{"formula": "HfSiO4", "sg": "I41/amd", "case": "N on O's site", "xc": "r2SCAN with HSE06 band edges", "remark": "an unsure finite-size correction; the carriers may be the host's own; a charge may not be stable; the host's gap may be too narrow; this method missed its lab check", "(5+/4+) CTL above the VBM [eV]": 0.33, "(5+/4+) CTL below the CBM [eV]": 6.91}
{"formula": "hexagonal germania", "case": "complex of a substitutional nitrogen impurity at the oxygen site and a substitutional yttrium impurity at the germanium site, lowest formation energy configuration for each q", "xc": "HSE", "remark": "the pair may not be bound; not checked against measurements", "(-/2-) CTL above the VBM [eV]": 3.62}
{"formula": "low quartz (silica)", "case": "complex of a substitutional hafnium impurity at the silicon site and the oxygen self-interstitial, lowest formation energy configuration for each q", "xc": "r²SCAN", "remark": "not checked against measurements", "(-/2-) CTL above the VBM [eV]": 3.54}
{"formula": "cubic ordered In0.25Al0.75As", "sg": "#215", "case": "substitutional palladium impurity at the indium site, alloy with an ordered atomic arrangement", "xc": "G0W0@r2SCAN + r2SCAN relaxation energies", "remark": "less sure for a partly filled d or f shell; a charge may not be stable; a doubtful quasiparticle; not converged with the cell's size; not checked against measurements", "(2+/+) CTL above the VBM [eV]": 0.14}